DFT results

half-Heusler LiAlSi; HSE06 hybrid DFT; theoretical max. energy gap near EF 0.482 eV; theoretical E_LUMO − E_HOMO 0.482 eV
ordered In2S1.5Se1.5 (Pm), two-dimensional structure, layer number N = 1; rVV10; formation energy per atom -0.47 eV per atom
Fe2Pd5 (P-1), Mn(Fe), 1 of 8 replaced; DFT (PBEsol); electronic DOS in a window of about ±0.4 eV centered on the Fermi energy 0.842 states/eV per atom; near-EF spin polarization -48.87 %; net spin magnetisation per cell 32.47 Bohr magnetons; largest on-site spin moment 3.811 Bohr magnetons
CsGdCdSe3 (Cmcm), V(Cd)^{×}, 36-atom host supercell; r2SCAN meta-GGA (remark: doubtful: the run may have ended in a false, metastable or unconverged electronic or spin state); net spin magnetisation per cell 44 Bohr magnetons
ordered Sn0.4Si0.2Ge0.4 (Cm), P(Ge) (next to 1 Ge, 1 Si and 2 Sn), x_P = 25%; rev-vdW-DF2; electronic DOS in a window of about ±0.4 eV centered on the Fermi energy 0.266 states/eV per atom
LaTaN2O (Fmmm); r2SCAN meta-GGA; a-axis lattice constant 7.916 Å; b-axis lattice constant 8.032 Å; unit cell dimension c 8.274 Å; mass density 9.190 g cm⁻³; average nearest-neighbour interatomic distance 2.148 Å; average distance from La to its 8 nearest neighbors 2.689 Å
CaCu2O3 (Pmmn), (100) facet, slab thickness = 8.1 Å; PBEsol+U; electron affinity χ 3.98 eV
Ca8Zn3CdSi4 (Pm-3m); r2SCAN meta-GGA; formation energy per atom -0.38 eV per atom